With r2SCAN+SOC, we obtain for trigonal Hg7K2 in No. 164 (after r2SCAN structural relaxation) an a-axis ρ₀λ figure of merit in the constant-mean-free-path approximation of 23.9 ×10⁻¹⁶ Ω m², a ρλ along the c axis at constant λ of 24.5 ×10⁻¹⁶ Ω m² and a ρ·λ (constant-MFP model, with ρ taken as 3/Tr σ) of 24.1 ×10⁻¹⁶ Ω m².

Calculations on NH_ads → H_ads + N_ads on CoSi(100), Co/Si-terminated with RPBE//rev-vdW-DF2 (remark: not checked against measurements) yield a surface reaction energy ΔE, each adsorbate in its own cell of 0.69 eV.

With HISS + one-dimensional multiphonon theory with HSE06 coupling, we obtain for the C-H pair (C_O–H_i) in monoclinic HfO2 in No. 14 (O site with Hf coordination number 4 and average bond distance 2.20 Å, supercell moment 1 μB for charge 0, 0 μB for charge -1, metastable atomic arrangement for charge 0) (remark: one charge is never the lowest (negative U); the host also self-traps holes; other routes probably dominate; such values missed their lab check badly, and real capture can be far faster) a σp(T = 300 K) for direct multiphonon capture of a hole at a defect of charge -1 of 9.1e-24 cm².

With PBEsol on HSE06 geometries, we obtain for the Zn-Cu pair (Zn_Si–Cu_i) in diamond cubic Si (charge +1, spin 1, about C3v symmetry, nucleus: Si with 3 Si at 2.35 Å, 1 Zn at 2.55 Å and 1 Cu at 2.58 Å, with the most spin, mean of 3 alike) (remark: the ground state is unsure; probably depends on the cell's size) a Voronoi spin population of the atom of 0.131 electrons.

Calculations on Ca-Nb co-doped wurtzite GaN with 33.3% Ca and 16.7% Nb on the cation sites (zero stress, single Ga24Ca16Nb8N48 SQS, monodomain state) with DFT (PBEsol) (remark: not checked against measurements) yield an elastic constant C11 of 156 GPa, an elastic constant C12 of 86 GPa, an elastic constant C13 of 70 GPa, an elastic constant C33 of 102 GPa and an elastic constant C44 of 42 GPa.

Calculations on the gas-phase reaction HfCl4 + SiH(OSiH3)3 → Hf(Si(OSiH3)3)Cl3 + HCl (second reactant: a molecular model of a hydride; surface modeled: silica) with PW6B95-D3(BJ) on a saddle from the learned potential OrbMol-v2 (remark: not checked against measurements; DFT didn't confirm this saddle) yield an electronic energy change from the separated reactants to the transition structure on the singlet potential energy surface of 133.7 kJ mol⁻¹.

With r2SCAN+rVV10, we obtain for the etch step (*N)2ZrF2 + H2O(g) → (*N)ZrF2(OH) + *NH (H2O breaking the Zr-N back bond; once the site has reacted with 1 HF; Zr in place of the reacting Si atom; the site also has a dative bond to *NH; the site also has a dative bond to *NH2) on (0001) surface of β-Si3N4 terminated by NH2 (6.0 nm⁻²) and NH (6.0 nm⁻²) (1.50 nm² surface cell) (remark: not checked against measurements; other bonds change too) an energy change on forming the product from the separated reactants at the most favourable site identified of -0.95 eV.

With r2SCAN+rVV10, we obtain for the etch step (*Ge)(*GeH)2GeF + HF(g) + NH3(g) → (*Ge)(*GeH)GeF2 + *GeH2 + NH3(g) (HF breaking the Ge-Ge chain bond, with NH3 as the proton's relay) on Ge(110), with one H on each top Ge atom (1.36 nm² cell) (remark: this method missed its lab check on barriers) an E(TS) − E(adsorbed reactants) of 2.14 eV, a transition-state energy minus the sum of the isolated reactant energies of 1.11 eV and an E(TS) − E(adsorbed products) of 0.98 eV.